Relaxed structures from a DFT study of Ga on Si's site at the Si core of the Frank partial of vacancy type in SiC (P63mc)

They can include metastable forms and reference structures, such as a clean host or a free molecule. Learned potentials proposed many of the starting structures, and made any amorphous part.

The defect in the dipole's cell (C360GaSi359, charge -1), relaxed in r2SCAN:
720
Lattice="15.9459 -19.0004 0.0069 16.0182 19.0004 0.1043 0 0 12.3107" pbc="T T T"
Si 19.474 -8.433 0.049
C 21.251 -8.999 0.053
C 14.196 -6.487 0.051
C 19.479 -6.547 0.073
Si 15.983 -5.929 0.069
Si 21.237 -5.861 0.073
C 16.029 -4.059 0.106
C 21.239 -3.997 0.104
C 10.71 -3.707 0.068
Si 17.795 -3.438 0.111
C 26.572 -3.367 0.138
Si 12.55 -3.336 0.104
C 8.988 2.863 0.12
Si 21.248 3.991 0.147
C 10.688 5.603 0.117
Si 7.117 5.747 0.066
C 16.01 5.929 0.124
C 21.274 5.854 0.107
Si 12.457 6.375 0.12
Si 17.77 6.572 0.116
C 7.127 7.653 0.065
C 12.468 8.251 0.097
C 17.768 8.464 0.091
Si 10.659 8.684 0.087
Si 15.991 9.079 0.091
C 10.664 10.562 0.066
C 17.872 -1.564 0.151
C 12.691 -1.511 0.188
Si 10.98 -0.871 0.237
Si 16.134 -0.935 0.162
Si 21.356 -0.913 0.155
C 16.124 0.93 0.195
Si 14.39 1.55 0.209
Si 19.538 1.552 0.224
C 14.293 3.409 0.164
C 19.49 3.424 0.157
Si 10.733 3.745 0.155
Si 16.032 4.056 0.154
C 11.043 0.917 0.295
C 21.27 0.92 0.306
Si 9.222 1.024 0.398
Si 6.353 0.233 1.222
C 4.492 -0.356 1.343
C 25.255 0.461 1.341
C 7.999 -3.316 1.405
C 2.63 -2.901 1.443
Si 4.457 -2.305 1.416
Si 0.785 0.323 1.423
C 16.781 -16.752 1.468
C 18.616 -14.2 1.519
C 13.231 -14.036 1.499
Si 15.029 -13.488 1.512
Si 20.405 -13.518 1.547
C 15.041 -11.569 1.542
C 9.73 -11.096 1.518
Si 13.285 -10.822 1.536
C 7.945 -8.384 1.501
Si 11.514 -8.146 1.538
C 6.166 -5.673 1.476
Si 7.97 -5.222 1.461
Si 24.232 -1.114 1.528
C 30.894 -0.306 1.536
Si 27.183 0.526 1.474
C 6.348 2.285 1.479
Si 2.661 2.878 1.468
C 20.4 -11.589 1.574
Si 18.608 -10.995 1.562
C 18.598 -9.096 1.581
C 13.266 -8.929 1.555
C 23.925 -8.748 1.6
Si 16.83 -8.456 1.577
Si 22.12 -8.303 1.595
C 16.843 -6.567 1.605
C 22.119 -6.436 1.61
C 11.52 -6.264 1.556
Si 18.611 -5.935 1.615
Si 13.34 -5.831 1.592
Si 23.871 -5.704 1.596
C 18.64 -4.063 1.647
C 13.398 -3.982 1.639
C 23.848 -3.886 1.595
Si 20.392 -3.403 1.644
Si 9.817 -3.011 1.61
Si 25.519 -2.982 1.593
C 29.136 -2.934 1.579
C 27.363 2.523 1.562
Si 29.184 3.025 1.573
Si 8.037 3.308 1.632
Si 23.876 3.802 1.578
C 8.028 5.217 1.618
C 23.931 5.65 1.589
Si 25.753 6.004 1.601
Si 9.776 6.097 1.647
Si 20.414 6.509 1.644
C 9.797 7.979 1.628
Si 7.982 8.376 1.605
C 15.124 8.42 1.635
C 20.417 8.393 1.622
Si 23.994 8.725 1.608
Si 13.329 8.94 1.631
Si 18.655 9.078 1.625
C 13.322 10.835 1.608
C 18.642 10.976 1.606
Si 11.512 11.296 1.605
Si 22.202 11.417 1.602
Si 16.857 11.633 1.604
C 11.503 13.197 1.598
C 16.844 13.555 1.582
Si 13.217 14.086 1.583
Si 18.638 14.174 1.575
Si 14.979 16.752 1.559
Si 15.183 -3.418 1.651
C 15.277 -1.553 1.699
C 20.484 -1.542 1.688
Si 13.551 -0.916 1.725
Si 18.731 -0.937 1.696
Si 16.958 1.562 1.733
C 11.679 3.32 1.706
C 16.894 3.439 1.697
C 22.091 3.362 1.691
Si 13.41 3.989 1.697
Si 18.641 4.056 1.692
C 13.371 5.839 1.663
C 18.64 5.932 1.659
Si 15.125 6.535 1.659
C 9.95 -1.18 1.805
C 13.568 0.926 1.758
C 18.694 0.929 1.753
Si 11.828 1.506 1.809
Si 22.167 1.514 1.881
C 8.764 -0.068 2.046
C 7.282 -0.558 2.61
Si 24.477 1.271 2.828
Si 7.181 -2.509 2.899
Si 3.564 0.306 2.916
C 14.039 -16.691 3.003
Si 15.87 -16.099 3.012
C 15.912 -14.172 3.046
Si 12.38 -13.297 3.043
Si 8.847 -7.847 3.04
C 8.833 -5.948 3.018
Si 5.313 -4.946 3.006
C 5.348 -3.002 2.966
C 1.719 -0.324 2.952
C 28.059 -0.27 3.039
C 3.585 2.238 2.998
Si 5.402 2.909 3.026
Si 17.711 -13.556 3.062
C 17.716 -11.637 3.093
C 12.383 -11.382 3.07
Si 15.942 -10.969 3.087
Si 21.265 -10.883 3.121
Si 10.636 -10.568 3.06
C 15.935 -9.073 3.109
C 21.252 -8.996 3.129
C 10.6 -8.676 3.07
Si 14.179 -8.365 3.101
Si 19.475 -8.433 3.126
Si 24.799 -8.039 3.14
C 14.195 -6.487 3.128
C 19.481 -6.546 3.15
C 24.801 -6.17 3.139
Si 15.982 -5.929 3.147
Si 10.661 -5.571 3.095
Si 26.526 -5.27 3.134
C 10.709 -3.707 3.145
Si 22.996 -3.316 3.131
C 26.496 -3.341 3.141
Si 28.162 -2.343 3.1
C 23.157 -1.418 3.109
Si 29.957 0.352 3.071
C 24.696 3.093 3.094
Si 26.541 3.324 3.11
C 5.382 4.871 3.079
C 26.599 5.249 3.135
Si 7.117 5.747 3.144
Si 23.073 6.331 3.139
C 7.126 7.653 3.142
C 23.076 8.207 3.146
C 10.663 10.557 3.144
C 21.305 10.849 3.143
C 15.976 10.979 3.147
Si 14.175 11.551 3.142
Si 19.538 11.587 3.141
C 14.153 13.489 3.124
C 19.531 13.507 3.119
Si 15.931 14.187 3.118
C 15.914 16.116 3.098
Si 17.731 16.75 3.085
Si 21.239 -5.863 3.151
C 16.028 -4.059 3.184
C 21.253 -3.998 3.173
Si 17.793 -3.437 3.19
Si 12.549 -3.336 3.182
C 17.87 -1.564 3.23
Si 16.133 -0.935 3.24
Si 21.362 -0.914 3.228
C 8.988 2.863 3.197
C 14.293 3.409 3.241
C 19.491 3.423 3.235
Si 10.733 3.745 3.232
Si 21.248 3.99 3.225
Si 16.032 4.056 3.232
C 10.688 5.602 3.194
C 16.01 5.929 3.202
C 21.275 5.853 3.185
Si 12.457 6.374 3.197
Si 17.77 6.571 3.194
C 12.468 8.25 3.175
C 17.769 8.463 3.169
Si 10.659 8.68 3.165
Si 21.321 8.958 3.156
Si 15.991 9.078 3.169
C 12.691 -1.511 3.265
Si 10.98 -0.871 3.314
C 16.124 0.93 3.273
Si 14.389 1.55 3.287
Si 19.541 1.551 3.301
C 11.043 0.917 3.373
C 21.276 0.917 3.383
Si 9.222 1.024 3.476
Si 6.354 0.233 4.3
C 4.493 -0.356 4.421
C 25.257 0.461 4.423
C 16.781 -16.753 4.545
Si 7.97 -5.222 4.539
C 7.999 -3.316 4.483
C 2.634 -2.901 4.521
Si 4.459 -2.305 4.494
Si 0.786 0.323 4.501
Si 2.662 2.878 4.546
C 18.616 -14.2 4.597
C 13.231 -14.036 4.577
Si 15.029 -13.488 4.59
Si 20.405 -13.517 4.625
C 15.041 -11.569 4.62
C 9.73 -11.096 4.595
Si 18.608 -10.995 4.639
Si 13.285 -10.822 4.613
C 13.265 -8.929 4.632
C 7.945 -8.384 4.578
Si 11.514 -8.146 4.616
C 11.519 -6.264 4.634
C 6.166 -5.672 4.553
C 29.117 -2.937 4.643
Si 24.229 -1.109 4.616
C 30.893 -0.307 4.613
Si 27.184 0.528 4.555
C 6.348 2.285 4.556
C 27.363 2.522 4.639
Si 14.975 16.752 4.631
C 20.401 -11.588 4.652
C 18.598 -9.096 4.659
C 23.925 -8.749 4.678
Si 16.831 -8.456 4.655
Si 22.119 -8.304 4.674
C 16.844 -6.567 4.682
C 22.118 -6.437 4.688
Si 18.612 -5.935 4.692
Si 13.339 -5.831 4.669
Si 23.869 -5.709 4.678
C 18.646 -4.063 4.721
C 13.396 -3.982 4.717
C 23.843 -3.89 4.675
Si 15.181 -3.417 4.728
Si 20.4 -3.404 4.72
Si 9.817 -3.011 4.688
Si 25.501 -2.981 4.669
Si 29.184 3.025 4.651
Si 8.037 3.307 4.71
Si 23.877 3.799 4.654
C 8.028 5.216 4.696
C 23.931 5.648 4.666
C 13.371 5.839 4.741
C 18.64 5.932 4.736
Si 25.752 6.004 4.678
Si 9.776 6.096 4.725
Si 15.125 6.536 4.737
Si 20.414 6.509 4.721
C 9.796 7.977 4.706
Si 7.982 8.375 4.684
C 15.124 8.421 4.712
C 20.417 8.392 4.699
Si 23.994 8.725 4.686
Si 13.329 8.94 4.709
Si 18.655 9.078 4.703
C 13.321 10.837 4.686
C 18.643 10.976 4.684
Si 11.51 11.296 4.68
Si 22.202 11.417 4.679
Si 16.858 11.633 4.681
C 11.5 13.208 4.667
C 16.846 13.554 4.66
Si 13.219 14.083 4.658
Si 18.64 14.174 4.653
C 15.275 -1.553 4.777
C 20.491 -1.542 4.762
Si 13.55 -0.915 4.803
Si 18.733 -0.937 4.772
C 13.567 0.926 4.835
C 18.696 0.928 4.83
Si 16.96 1.561 4.811
C 11.679 3.32 4.784
C 16.895 3.438 4.774
C 22.091 3.361 4.768
Si 13.41 3.989 4.775
Si 18.641 4.055 4.769
C 9.949 -1.18 4.882
Si 11.828 1.506 4.886
Si 22.168 1.514 4.961
C 8.764 -0.068 5.124
C 7.282 -0.558 5.687
Si 24.478 1.272 5.911
C 5.348 -3.002 6.045
Si 7.181 -2.509 5.977
C 1.719 -0.324 6.03
Si 3.564 0.306 5.994
C 14.039 -16.691 6.081
Si 15.87 -16.099 6.09
C 15.912 -14.172 6.124
Si 17.711 -13.556 6.139
Si 12.38 -13.297 6.121
C 12.383 -11.382 6.148
Si 10.636 -10.568 6.137
C 10.6 -8.676 6.148
Si 8.847 -7.847 6.117
C 8.833 -5.948 6.096
Si 5.313 -4.946 6.085
C 28.059 -0.27 6.116
Si 29.957 0.353 6.15
C 3.585 2.238 6.076
Si 5.402 2.909 6.104
C 17.716 -11.637 6.17
Si 15.942 -10.969 6.164
Si 21.265 -10.883 6.199
C 15.935 -9.073 6.186
C 21.252 -8.997 6.207
Si 14.179 -8.365 6.178
Si 19.475 -8.433 6.204
Si 24.799 -8.039 6.22
C 14.195 -6.487 6.205
C 19.481 -6.546 6.228
C 24.801 -6.17 6.216
Si 15.982 -5.929 6.224
Si 21.239 -5.863 6.232
Si 10.661 -5.571 6.173
Si 26.526 -5.27 6.212
C 10.709 -3.707 6.223
Si 22.997 -3.316 6.218
C 26.496 -3.341 6.192
Si 28.162 -2.343 6.176
C 23.157 -1.419 6.188
C 24.696 3.094 6.171
Si 26.541 3.324 6.189
C 5.382 4.871 6.157
C 26.599 5.25 6.213
Si 7.117 5.747 6.222
Si 23.073 6.331 6.216
C 7.126 7.653 6.22
C 23.076 8.207 6.223
C 17.769 8.463 6.246
Si 10.659 8.68 6.242
Si 21.321 8.958 6.233
Si 15.991 9.078 6.247
C 10.663 10.557 6.219
C 21.305 10.849 6.221
C 15.976 10.979 6.224
Si 14.175 11.551 6.22
Si 19.538 11.587 6.219
C 14.153 13.489 6.198
C 19.531 13.508 6.197
Si 15.931 14.187 6.194
C 15.914 16.116 6.17
Si 17.731 16.75 6.159
C 16.028 -4.059 6.26
C 21.253 -3.998 6.25
Si 17.793 -3.437 6.265
Si 12.549 -3.336 6.26
C 17.87 -1.564 6.305
C 12.691 -1.511 6.343
Si 16.133 -0.935 6.317
Si 21.362 -0.915 6.308
C 16.125 0.93 6.35
C 8.988 2.863 6.275
C 14.293 3.409 6.319
C 19.492 3.423 6.312
Si 10.733 3.745 6.31
Si 21.248 3.991 6.303
Si 16.032 4.056 6.309
C 10.688 5.602 6.272
C 16.01 5.929 6.279
C 21.275 5.853 6.262
Si 12.457 6.374 6.275
Si 17.77 6.571 6.271
C 12.468 8.25 6.253
Si 10.98 -0.871 6.392
Si 14.39 1.55 6.364
Si 19.541 1.551 6.379
C 11.042 0.917 6.451
C 21.277 0.917 6.461
Si 9.222 1.024 6.554
Si 6.353 0.233 7.378
C 4.492 -0.356 7.499
C 25.254 0.462 7.503
C 16.781 -16.752 7.623
C 6.166 -5.673 7.631
Si 7.97 -5.222 7.617
C 7.999 -3.316 7.561
C 2.63 -2.901 7.598
Si 4.457 -2.305 7.572
Si 0.785 0.323 7.579
Si 27.182 0.526 7.636
C 6.348 2.285 7.634
Si 2.661 2.878 7.623
C 18.616 -14.2 7.674
C 13.232 -14.036 7.655
Si 15.03 -13.488 7.667
Si 20.405 -13.518 7.702
C 15.041 -11.569 7.697
C 20.4 -11.589 7.729
C 9.73 -11.096 7.673
Si 18.608 -10.995 7.717
Si 13.285 -10.821 7.691
C 18.598 -9.096 7.736
C 13.266 -8.929 7.71
Si 16.83 -8.456 7.732
C 7.945 -8.384 7.656
Si 11.514 -8.146 7.694
C 11.52 -6.264 7.712
Si 13.34 -5.831 7.747
Si 25.519 -2.982 7.746
C 29.135 -2.934 7.708
Si 24.231 -1.113 7.702
C 30.894 -0.306 7.69
C 27.363 2.523 7.717
Si 29.184 3.025 7.73
Si 23.876 3.803 7.731
C 23.931 5.651 7.742
C 11.503 13.197 7.736
C 16.844 13.555 7.738
Si 13.217 14.086 7.732
Si 18.638 14.174 7.731
Si 14.978 16.752 7.703
C 23.925 -8.748 7.757
Si 22.12 -8.303 7.753
C 16.843 -6.567 7.759
C 22.119 -6.436 7.767
Si 18.611 -5.935 7.77
Si 23.871 -5.704 7.761
C 18.64 -4.063 7.795
C 13.398 -3.982 7.794
C 23.848 -3.885 7.756
Si 15.183 -3.418 7.805
Si 20.392 -3.403 7.796
Si 9.817 -3.011 7.765
C 20.484 -1.542 7.836
Si 18.731 -0.937 7.849
Si 8.037 3.308 7.788
C 22.09 3.363 7.845
Si 18.641 4.056 7.847
C 8.028 5.217 7.774
C 13.371 5.839 7.819
C 18.64 5.932 7.814
Si 25.753 6.005 7.756
Si 9.776 6.097 7.803
Si 15.125 6.535 7.814
Si 20.414 6.51 7.799
C 9.797 7.979 7.784
Si 7.982 8.377 7.762
C 15.124 8.42 7.79
C 20.417 8.393 7.777
Si 23.994 8.725 7.763
Si 13.329 8.94 7.787
Si 18.655 9.078 7.781
C 13.322 10.835 7.763
C 18.642 10.977 7.761
Si 11.512 11.296 7.754
Si 22.202 11.417 7.757
Si 16.857 11.633 7.759
C 15.277 -1.553 7.854
Si 13.551 -0.916 7.88
C 13.568 0.926 7.913
C 18.695 0.929 7.908
Si 16.959 1.562 7.888
C 11.679 3.32 7.861
C 16.895 3.439 7.852
Si 13.41 3.989 7.853
C 9.95 -1.18 7.96
Si 11.828 1.506 7.964
Si 22.168 1.515 8.04
C 8.764 -0.069 8.201
C 7.281 -0.558 8.765
Si 24.475 1.281 8.988
C 5.347 -3.002 9.122
Si 7.18 -2.509 9.055
C 1.717 -0.324 9.108
Si 3.563 0.306 9.071
C 14.039 -16.691 9.159
Si 15.869 -16.099 9.168
C 15.912 -14.172 9.201
Si 17.711 -13.556 9.217
Si 12.38 -13.296 9.199
C 17.716 -11.637 9.248
C 12.383 -11.381 9.225
Si 15.942 -10.969 9.242
Si 10.637 -10.568 9.215
C 10.6 -8.675 9.226
Si 8.847 -7.847 9.195
C 8.833 -5.948 9.174
Si 5.313 -4.946 9.162
C 26.571 -3.365 9.197
Si 28.162 -2.358 9.24
C 28.058 -0.272 9.192
Si 29.952 0.351 9.227
C 3.585 2.238 9.154
Si 5.402 2.909 9.181
C 24.696 3.103 9.245
C 5.382 4.871 9.235
C 15.907 16.117 9.25
Si 17.726 16.75 9.239
Si 21.264 -10.884 9.276
C 15.935 -9.073 9.264
C 21.251 -8.999 9.284
Si 14.179 -8.365 9.256
Si 19.474 -8.433 9.282
Si 24.8 -8.031 9.298
C 14.196 -6.487 9.283
C 19.479 -6.547 9.304
C 24.805 -6.164 9.295
Si 15.983 -5.929 9.302
Si 21.237 -5.861 9.31
Si 10.662 -5.571 9.25
Si 26.534 -5.248 9.283
C 16.029 -4.059 9.338
C 21.239 -3.997 9.319
C 10.71 -3.707 9.301
Si 17.795 -3.438 9.343
Si 12.55 -3.336 9.337
Si 22.99 -3.316 9.302
C 23.143 -1.411 9.26
Si 26.541 3.326 9.267
C 26.6 5.251 9.29
C 10.688 5.603 9.35
Si 7.117 5.747 9.299
C 21.274 5.854 9.339
Si 23.073 6.331 9.294
Si 17.77 6.572 9.349
C 7.127 7.653 9.298
C 23.076 8.207 9.301
C 12.468 8.251 9.33
C 17.768 8.464 9.324
Si 10.659 8.684 9.321
Si 21.321 8.958 9.311
Si 15.991 9.079 9.324
C 10.664 10.562 9.298
C 21.304 10.849 9.299
C 15.975 10.981 9.302
Si 14.173 11.553 9.298
Si 19.538 11.588 9.296
C 14.149 13.492 9.277
C 19.53 13.508 9.274
Si 15.927 14.188 9.272
C 17.871 -1.564 9.384
C 12.691 -1.511 9.421
Si 16.134 -0.935 9.395
Si 21.358 -0.913 9.381
C 16.124 0.93 9.427
Si 14.39 1.55 9.442
C 8.988 2.863 9.353
C 14.293 3.409 9.397
C 19.49 3.424 9.39
Si 10.733 3.745 9.388
Si 21.248 3.991 9.38
Si 16.032 4.056 9.387
C 16.01 5.929 9.357
Si 12.457 6.375 9.353
Si 10.98 -0.871 9.47
C 11.043 0.917 9.528
C 21.273 0.92 9.539
Si 19.539 1.552 9.457
Si 9.222 1.024 9.631
Si 6.353 0.233 10.456
C 7.999 -3.316 10.639
Si 4.456 -2.305 10.649
C 4.492 -0.356 10.577
C 25.244 0.488 10.575
C 16.78 -16.753 10.701
C 13.232 -14.036 10.732
Si 15.03 -13.488 10.745
C 7.945 -8.384 10.734
C 6.166 -5.672 10.709
Si 7.97 -5.222 10.694
C 2.63 -2.901 10.676
Si 0.783 0.322 10.656
Si 27.175 0.521 10.709
C 6.348 2.285 10.712
Si 2.661 2.877 10.701
C 18.616 -14.2 10.752
Si 20.405 -13.518 10.78
C 15.041 -11.569 10.775
C 20.4 -11.589 10.807
C 9.73 -11.096 10.751
Si 18.608 -10.995 10.794
Si 13.286 -10.821 10.769
C 18.598 -9.097 10.814
C 13.266 -8.929 10.787
C 23.924 -8.747 10.834
Si 16.831 -8.456 10.81
Si 22.117 -8.305 10.829
Si 11.514 -8.146 10.771
C 16.843 -6.567 10.837
C 22.112 -6.446 10.844
C 11.52 -6.264 10.789
Si 18.611 -5.936 10.847
Si 13.34 -5.831 10.825
Si 23.862 -5.692 10.834
C 23.768 -3.904 10.832
Si 9.817 -3.011 10.843
Ga 25.55 -2.926 10.828
C 29.117 -2.937 10.799
Si 24.224 -1.098 10.772
C 30.891 -0.307 10.768
C 27.363 2.524 10.794
Si 29.183 3.025 10.807
Si 23.876 3.801 10.81
C 23.931 5.65 10.821
Si 25.753 6.005 10.834
Si 7.982 8.378 10.839
Si 23.994 8.725 10.841
C 13.319 10.84 10.841
C 18.642 10.977 10.839
Si 11.509 11.307 10.835
Si 22.202 11.417 10.835
Si 16.857 11.634 10.837
C 11.5 13.215 10.822
C 16.842 13.555 10.815
Si 13.214 14.089 10.813
Si 18.637 14.174 10.808
Si 14.967 16.751 10.786
C 18.643 -4.063 10.876
C 13.398 -3.982 10.872
Si 15.183 -3.418 10.883
Si 20.399 -3.404 10.875
C 15.277 -1.553 10.932
C 20.488 -1.542 10.916
Si 18.733 -0.938 10.927
Si 8.037 3.308 10.865
C 11.679 3.32 10.939
C 16.894 3.439 10.93
C 22.09 3.364 10.923
Si 13.41 3.989 10.93
Si 18.641 4.056 10.925
C 8.028 5.217 10.851
C 13.371 5.839 10.897
C 18.64 5.933 10.892
Si 9.776 6.098 10.88
Si 15.125 6.536 10.892
Si 20.414 6.51 10.877
C 9.797 7.979 10.862
C 15.123 8.422 10.868
C 20.417 8.393 10.855
Si 13.328 8.943 10.864
Si 18.654 9.078 10.858
C 9.95 -1.18 11.038
Si 13.551 -0.916 10.958
C 13.568 0.926 10.991
C 18.694 0.929 10.985
Si 11.828 1.506 11.042
Si 16.959 1.562 10.966
Si 22.167 1.515 11.117
C 8.764 -0.068 11.279
C 7.281 -0.558 11.843
Si 7.18 -2.509 12.132
Si 3.563 0.306 12.149
Si 24.47 1.28 12.061
C 14.039 -16.691 12.236
Si 15.869 -16.099 12.245
Si 5.313 -4.946 12.24
C 5.347 -3.002 12.199
C 1.717 -0.324 12.185
C 3.585 2.238 12.231
C 15.912 -14.172 12.279
Si 17.711 -13.556 12.295
Si 12.38 -13.297 12.276
C 17.716 -11.637 12.326
C 12.383 -11.382 12.303
Si 15.942 -10.969 12.32
Si 10.637 -10.568 12.293
C 15.935 -9.073 12.342
C 10.6 -8.675 12.303
Si 14.179 -8.365 12.334
Si 8.847 -7.847 12.273
C 8.833 -5.948 12.251
Si 10.662 -5.571 12.328
Si 28.161 -2.358 12.348
C 23.14 -1.411 12.348
C 28.059 -0.272 12.273
Si 29.952 0.351 12.304
Si 5.402 2.909 12.259
C 24.695 3.1 12.331
Si 26.54 3.324 12.343
C 5.382 4.871 12.312
C 15.907 16.117 12.329
Si 17.726 16.75 12.316
Si 21.264 -10.884 12.355
Si 24.8 -8.031 12.372
C 24.805 -6.165 12.371
Si 26.534 -5.249 12.374
Si 22.988 -3.317 12.359
C 26.6 5.251 12.368
Si 23.074 6.331 12.372
C 23.076 8.207 12.379
Si 21.321 8.958 12.389
C 21.304 10.849 12.376
C 15.975 10.981 12.38
Si 14.173 11.553 12.376
Si 19.538 11.588 12.374
C 14.149 13.492 12.356
C 19.53 13.508 12.352
Si 15.927 14.188 12.351
